First-principles data

gas-phase dissociation Ta(OMe)2⁻ → Ta(OMe)⁻ + OCH3 / ωB97M-V//ωB97X-D3(BJ) (remark: not checked against measurements; a ground state's spin is unsure) / E_diss at 0 K: 5.43 eV
Al(C₂H₅)Cl₂ adsorbed on θ-CuAl₂(001) with Al termination / RPBE//rev-vdW-DF2 (remark: the same calculation in rev-vdW-DF2 missed its lab check on binding energies) / ΔG_ads (harmonic approximation, 200 °C, 10 Pa): 0.50 eV / ΔG_ads (harmonic approximation, 300 °C, 10 Pa): 0.77 eV / ΔG_ads (harmonic approximation, 400 °C, 10 Pa): 1.03 eV
solid Mo(C16H20)H2 (C16H20 has SMILES CC(C)(c1ccc[cH-]1)C(C)(C)c1ccc[cH-]1), molecular crystal, space group C2/c, 4 formula units per primitive cell / PBE0-D4//rev-vdW-DF2 (remark: the same calculation in rev-vdW-DF2 missed its lab check on differences between like compounds) / sublimation energy excluding zero-point and thermal contributions: 107.3 kJ mol⁻¹ / sublimation enthalpy at 298 K, estimated as the static lattice energy magnitude minus 2RT: 102.3 kJ mol⁻¹ / D4 vdW part of the vibrationless sublimation energy: 111.5 kJ mol⁻¹
gas-phase oxidative addition Rh(EtCp) + Si2H6 → Rh(EtCp)(SiH3)2 / ωB97M-V//ωB97X-D3(BJ) (remark: this method missed its lab check on transition metals' reaction enthalpies; a species has a lower, rearranged form) / 298 K reaction enthalpy: -217.5 kJ mol⁻¹ / Gibbs free energy of reaction at 100 °C and 1 bar: -146.4 kJ mol⁻¹ / Gibbs free energy of reaction at 200 °C and 1 bar: -127.3 kJ mol⁻¹ / Gibbs free energy of reaction at 300 °C and 1 bar: -108.4 kJ mol⁻¹ / Gibbs free energy of reaction at 400 °C and 1 bar: -89.6 kJ mol⁻¹
Hf(NMe2)4 adsorbed on 4H-SiC(0001), with one H on each top Si atom, coverage 1.02 per nm², intact / r2SCAN+rVV10 (remark: not checked against measurements) / E_ad (negative values indicate attraction to the surface): -0.59 eV
hydrogen-passivated Si₀.₅Ge₀.₅(100)-(2×1) surface with a single H on every dimer atom, reaction AsH3 → AsH2* + H* (opening one of the surface's Si-Ge bonds), surface cell area 1.22 nm², p = 10 Pa / transition-state theory on rev-vdW-DF2//r2SCAN+rVV10 (remark: this method missed its lab check on sticking probabilities; one random arrangement of the alloy) / log10 of the site-normalised net rate (s⁻¹) at 150 °C, parallel reactions not considered: -17.4 / log10 of the site-normalised net rate (s⁻¹) at 250 °C, parallel reactions not considered: -13.9 / log10 of the site-normalised net rate (s⁻¹) at 350 °C, parallel reactions not considered: -11.4 / log10 of the site-normalised net rate (s⁻¹) at 450 °C, parallel reactions not considered: -9.7
dissociative electron capture by gaseous LaOF to give LaF⁻ and atomic oxygen / r2SCAN-D4//ωB97X-D3(BJ) (remark: not checked against measurements) / thermochemical threshold E_th(0 K): 6.65 eV
Re adatom on free-standing DV-graphene / r2SCAN+rVV10 (remark: this method missed its lab check; a second code binds it more weakly) / E_ads at the most favorable site, referenced to the isolated atom, positive for binding: 8.39 eV / transition-state energy relative to the isolated atom, for passage through the sheet: -6.86 eV
electron-impact dissociative attachment of CH₃CCl₃ gas forming CCl₃CH₂ and H⁻, parent molecule: 1,1,1-trichloroethane / PBE0-D3(BJ)//ωB97X-D3(BJ) (remark: not checked against measurements) / thermochemical threshold E_th(0 K): 3.64 eV
normal In-O bond near the interface of a-HfO₂ on a-InGaZn₄O₇, 0.7 Å into the amorphous InGaZn4O7 from interface 2, total charge 0, reaction: among the atoms of In-O + H2O, a step that breaks Zn-O, O-Hf, Hf-O, Hf-O and O-H and forms In-O, Zn-O, Hf-O and O-H / RPBE (remark: one path at one site in one model; a more direct path may be much lower; not checked against measurements) / transition-state energy relative to the isolated neutral site and gas-phase H₂O: 1.08 eV
baddeleyite (ZrO₂), Ruᵢ center / r2SCAN with HSE06 band edges (remark: a lower state may be missing) / lowest charge state that is stable: -2 e
a free-standing (100) film of 6 cation layers cut from rutile (P42/mnm) SnO2, 2×1 cell, with 2 NH3 taken up on each face per 30 Å² cell / one-shot HSE06 on r2SCAN+rVV10 orbitals and geometries (remark: not checked against measurements) / surface energy γ (mean of both faces, relative to the crystal and free NH3 at 0 K): 0.14 J/m² / energy with respect to bulk rutile (P42/mnm) and gas-phase NH₃ at 0 K: 44.7 meV per cation / binding energy per adsorbed NH₃ relative to the pristine film (negative for favorable binding): -1.140 eV
isolated Na⁰–Cd⁰ atom pair, lowest-energy state found, ratio of the interatomic potential to the unscreened nuclear repulsion / scalar-relativistic r2SCAN (remark: not checked against measurements) / screening function Φ(R = 3 Å): -5.97e-05
the gas-phase dissociative ionization e⁻ + TaOF3 → TaF3⁺ + O + 2 e⁻ / CCSD(T)//ωB97X-D3(BJ) (remark: not checked against measurements) / thermochemical threshold E_th(0 K): 16.21 eV
electron-impact dissociative attachment of MoCl₂Br₃ gas forming MoCl₂Br₂ and Br⁻ / CCSD(T)//ωB97X-D3(BJ) (remark: not checked against measurements; some of this molecule's thresholds have a large triples correction) / thermochemical threshold E_th(0 K): -2.00 eV
PdCu (space group Pm3̄m, #221), slip by 1/2[11̄1] on the (110) plane / RPBE on r2SCAN geometries (remark: not checked against measurements) / γ_usf, relaxed parallel as well as perpendicular to the slip plane: 379 mJ/m²